## NaWSbO₆ (Pc)
DFT (r2SCAN) results
crystal density: 6.44 g/cm3
energy of cohesion: 5.16 eV/atom